DFT results

Calculations on W5V3 in No. 229 with DFT-r2SCAN yield an electronic DOS in a window of about ±0.4 eV centered on the Fermi energy of 0.626 states/eV per atom.
With DFT-PBEsol, we obtain for the (010) CuLaSrSe3 surface in No. 11 (6.2 Å thick layer) an EA of 3.16 eV.
With DFT-r2SCAN, we obtain for neutral v_Sb in SnAg6Sb in No. 123 (relative to the pure elements, supercell of 32 atoms) a defect formation energy of 0.89 eV.
Calculations on MgSi2O5 in Cmcm with DFT-PBEsol yield an E_form of -2.68 eV/atom.